Computed values

crystal & system & functional & remark & result \\
\hline
gas-phase dissociative electron attachment e⁻ + Si(nPr)F3 → SiF3 + nPr⁻ & - & CCSD(T)//ωB97X-D3(BJ) & not checked against measurements & thermodynamic energy threshold E$_{thr}$ at 0 K 4.25 eV \\
otherwise hydrogen-terminated Si(001) 2x1 surface with rebonded SB-type steps & reaction H2O(g) → OH* + H* (dissociative adsorption) at the two atoms of the upper terrace's last dimer (bare Si and bare Si), 4.73 nm² surface cell & transition-state theory on HSE06-D3(BJ)//r2SCAN+rVV10 with a ωB97M-V cluster correction & r2SCAN+rVV10 missed its lab check on barriers & log k (base 10, s⁻¹) referenced to the adsorbed state, T = 1000 °C 11.9 \\
conversion of adsorbed H$_{2}$O and adsorbed iodine into adsorbed HI and adsorbed OH on Rh(111) & - & harmonic transition-state theory on r2SCAN+rVV10//rev-vdW-DF2 & the same calculation in rev-vdW-DF2 missed its lab check on barriers; the slab's lower magnetic state isn't used & log10 of the forward reaction rate per site in s⁻¹ at unit coverages and 200 °C -9.1; log10 of the forward reaction rate per site in s⁻¹ at unit coverages and 300 °C -5.5; log10 of the forward reaction rate per site in s⁻¹ at unit coverages and 400 °C -3.0; log₁₀(k_−1/s⁻¹), reverse step, per site with θ = 1 for each reacting adsorbate, T = 300 °C 11.8 \\
lithium- and zirconium-codoped wurtzite GaN, with 2.08% and 4.17% of cation sites occupied, respectively & zero pressure, single Ga$_{45}$Zr$_{2}$LiN$_{48}$ SQS realization, uniform (no nucleation or domain walls) switching through the layered hexagonal structure & DFT-LDA & the same calculation in r2SCAN+rVV10 missed its lab check; real films switch at far lower fields & ideal coercive field from the steepest point of the switching energy profile, forward 34.8 MV/cm; intrinsic E$_{c}$ from the steepest slope of the path (backward) 34.6 MV/cm \\